DFT results

Formula; Theory; Near-Fermi-level density of states (DOS, window half-width ≈ 0.2 eV) [states/eV per atom]
AlB2-type ZrB₂; PW91; 0.099